First-principles data

[DFT-LDA] Mg3CdHg4Se8 in C2 (remark: doubtful: it includes the strain energy of another functional's geometry): energy of mixing ΔE_mix (reference states: MgHgSe2 and CdHgSe2, both in space group C2/c) = 0.091 meV per atom